First-principles data

* amorphous mixed oxide of indium, gallium and zinc in the atomic proportions 1:3:6, Zn atom (bonded to 4 O; 2.49 Å from the defect) at an O vacancy holding two H (charge 0; as two H on metals; the missing O was bonded to 1 In, 1 Ga and 2 Zn; nearest metals Ga at 1.8 Å, Zn at 1.8 Å, Zn at 2.5 Å, In at 2.9 Å and Zn at 3.5 Å): r2SCAN meta-GGA (remark: not checked against measurements; a learned potential made the glass; includes a lasting rearrangement of the glass; with the core hole its sign may differ) initial-state Zn 1s core-level binding energy shift relative to the Zn average in the defect-free film -0.02 eV, change in the atom's initial-state Zn 1s binding energy on introducing the defect -0.16 eV